Simulation summary

r2SCAN+D3(BJ)-ATM gives a neutral missing Hf atom (VHf) (site 2 of 2) in Hf2InN [R3m, No. 160] (supercell size: 28 atoms, reference: pure elements) a formation energy of 2.64 eV.
LDA predicts that a neutral missing Si atom (VSi) (site 1 of 9) in Sn2Si9C [P3m1, No. 156] (supercell size: 36 atoms, reference: pure elements) (remark: doubtful: a label or description may not fit the structure that was computed) has a formation energy of 0.98 eV.
r2SCAN predicts that a neutral missing S atom (VS) (site 1 of 3) in TiSn3S7Se [R3m, No. 160] (supercell size: 24 atoms, reference: pure elements) has a formation energy of 1.33 eV.
r2SCAN gives a neutral Ba interstitial in BaSrCaFeO6 [F-43m] (30-atom cell, from the pure elements) a formation energy of -0.24 eV.
TM gives a neutral missing Al atom (VAl) in Sr3ZrAl2O9 [P-3m1, No. 164] (supercell size: 45 atoms, reference: pure elements) (remark: doubtful: it includes the strain energy of another functional's geometry) a formation energy of 13.61 eV.
PBEsol gives a neutral native Mo interstitial (Mo(i)) in K2MoO3S [C2/m, No. 12] (supercell size: 28 atoms, reference: pure elements) a formation energy of 3.76 eV.
PET-OMat-S (machine-learned potential) predicts that a neutral Cu vacancy in Co7Cu [Fm-3m] (32-atom cell, Cu-rich) has a formation energy of 1.48 eV.
LDA predicts that a neutral missing Zr atom (VZr) (5-fold site) in Zr2Sb [I4/mmm, No. 139] (Zr-rich case, periodic cell with 30 atoms) (remark: doubtful: it includes the strain energy of another functional's geometry) has a formation energy of 2.19 eV.